intermetallic PdAl2 (Fm-3m, cubic), tungsten substitutional on palladium, 1 of 16 replaced by DFT-r2SCAN (remark: doubtful) → density of states within about 0.4 eV of the Fermi level 0.359 states/eV per atom
LaPdNiGe2 (P4/nmm), (100) surface, 6.3 Å film by DFT-r2SCAN → mean distance to the nearest neighbour 2.542 Å, distance between the film's outermost nuclei 4.495 Å, shortest distance between two atoms 2.308 Å
filled skutterudite Pt4LaGe12, neutral hydrogen in an interstitial position, pure-element reservoirs, 34-atom supercell by MACE-MPA-0 (machine-learned potential) → defect formation energy 0.32 eV
Zr4CN3 (P-1), Cl substituting for C, 1 in 4 by r²SCAN+rVV10 (remark: doubtful: it includes the strain energy of another functional's geometry) → substitution energy 1.88 eV
intermetallic AgAl5 (P-3m1, trigonal), (10-10) slab, 9.9 Å thick film by DFT-r2SCAN → density of states within about 0.2 eV of the Fermi level 0.354 states/eV per atom
strontium scandium arsenide SrScAs (I4/mmm, tetragonal) by DFT-HSE06 (remark: doubtful: it includes the strain energy of another functional's geometry) → energy of formation -1.01 eV/atom
intermetallic Y4Sc3 (I4/mmm, tetragonal) by vdW-DF → density of states within about 0.2 eV of the Fermi level 1.645 states/eV per atom
Zn2Co2Ir2TiZr (P-4m2, tetragonal), sodium substitutional on zirconium, 1 of 4 replaced by DFT-PBEsol → density of states within about 0.4 eV of the Fermi level 0.535 states/eV per atom
Ga2Al3P3Sb2 (Imm2), (100) surface, 8.1 Å film by DFT-r2SCAN → calculated band gap 1.40 eV
niobium ruthenium silicide NbRu5Si4 (P4/mmm, tetragonal), (101) slab, 8.6 Å thick film by TM → work function 4.30 eV
gold silver sulfide AuAg2S2 (I4/mmm, tetragonal), (101) slab, 3.6 Å thick film by DFT-PBEsol → density of states within about 0.2 eV of the Fermi level 0.290 states/eV per atom
Zn2Al3 (P-3m1) by DFT-r2SCAN → energy of formation 0.06 eV/atom
rubidium potassium silver chloride RbKAg2Cl6 (P-1, triclinic) by SevenNet-l3i5 (machine-learned potential) (remark: doubtful: it relaxed to a cell whose proportions differ from the given one's by over 8%) → energy of formation -1.06 eV/atom
Sr2NiCu3Si2 (P3m1), (11-20) surface, 6.1 Å film by DFT-r2SCAN → surface energy 1.17 J/m2
intermetallic CoPd2 (C2/m, monoclinic), (001) slab, 17.8 Å thick film by PBEsol+DMFT → largest lasting moment of a d shell in the paramagnet 1.787 μB, largest instantaneous moment of a d shell 1.977 μB
intermetallic Y3PdCu2 (P4/mmm, tetragonal) by DFT-PBEsol → volume 20.4 Å³/atom
intermetallic SrY3Au4Al4 (Pm, monoclinic) by DFT-r2SCAN → calculated band gap 0.00 eV
lanthanum titanium aluminum sulfide La3TiAlS7 (P6_3, hexagonal) by MACE-MPA-0 (machine-learned potential) → energy of formation -1.86 eV/atom
barium tantalum nitride Ba2TaN3 (C2/c, monoclinic), carbon substitutional on nitrogen (site 1 of 4), 1 of 12 replaced by DFT-r2SCAN → net spin moment of the cell 1 μB, largest spin moment on one atom 0.377 μB
intermetallic Ba2MnPt3Sn4 (P-4m2, tetragonal), neutral tin vacancy (site 2 of 3), pure-element reservoirs, 30-atom supercell by DFT-r2SCAN → defect formation energy 1.94 eV
Mn2IrCo2PtAl2 (P-4m2), Cu substituting for Ir, 1 in 4 by PBEsol+DMFT → largest lasting moment of a d shell in the paramagnet 3.542 μB, largest instantaneous moment of a d shell 3.700 μB
intermetallic Ti2TaAl9 (C2/m, monoclinic), (100) slab, 20.5 Å thick film by BEEF-vdW (remark: doubtful: it includes the strain energy of another functional's geometry) → surface energy 1.69 J/m2
hafnium gold arsenide Hf6AuAs2 (P-62m, hexagonal), (10-10) slab, 12.8 Å thick film by DFT-r2SCAN → surface energy 1.74 J/m2
HgAg2GeO2Te2 (C2, monoclinic) by MACE-MPA-0 (machine-learned potential) → shear modulus (Hill average) 12.35 GPa, Young's modulus (Hill average) 33.68 GPa, highest zone-centre vibration of the computed cell 608.7 cm⁻¹, Poisson's ratio (Hill average) 0.363, longitudinal speed of sound in a polycrystal 2.856 km/s, transverse speed of sound in a polycrystal 1.323 km/s
SrMg2Zn2In2 (R-3m) by r²SCAN+D3(BJ)+SOC (remark: doubtful: it includes the strain energy of another functional's geometry) → energy of formation -0.27 eV/atom
intermetallic Co4Ga3Al (P4/mmm, tetragonal) by DFT-HSE06 → density of states within about 0.2 eV of the Fermi level 0.252 states/eV per atom
tin molybdenum oxide SnMoO4 (I4_1md, tetragonal) by DFT-PBEsol (remark: not the ground state) → lattice constant a 6.627 Å, lattice constant c 6.420 Å, density 6.565 g/cm³, mean distance to the nearest neighbour 2.018 Å, shortest distance between two atoms 2.005 Å
MoTe2 (molybdenum ditelluride), vanadium substitutional on molybdenum in a sheet, 1 of 12 replaced by rev-vdW-DF2 → work function 5.01 eV
LaIrRhSb2 (P4/nmm), neutral Sb-on-Rh antisite, 30-atom cell by DFT-HSE06 → density of states within about 0.4 eV of the Fermi level 0.372 states/eV per atom
Fr2HCl (R-3m, rhombohedral), (11-20) slab, 14.2 Å thick film by DFT-r2SCAN → ionization energy 3.55 eV
Sr4In2Ga (R-3m) by DFT-HSE06 → calculated band gap 0.00 eV
Mo3NbSSe7 (P3m1, trigonal), neutral molybdenum vacancy (site 2 of 3), pure-element reservoirs, 36-atom supercell by DFT-HSE06 (remark: doubtful: it includes the strain energy of another functional's geometry) → defect formation energy 6.22 eV